crystal, symmetry, system, expt., method, result
cubic hafnia, -, -, HfO2 (phase not stated): smallest direct gap 5.9 eV, PBE0@PBE, "calculated direct gap Eg,dir 6.414 eV"
TiWVC2, #160, +1.2% (0001) biaxial strain, -, LDA, density of electronic states g(E) within roughly 0.2 eV on either side of the Fermi level 0.441 states/eV per atom
wurtzite InP, P63mc, -, -, PET-OMat-S (machine-learned potential), minimum optical phonon frequency ω_min at the Γ point (imaginary modes negative) 52.97 cm⁻¹
HfZrNb2O8, #6, -, -, PBEsol+U, calculated Eg 0.00 eV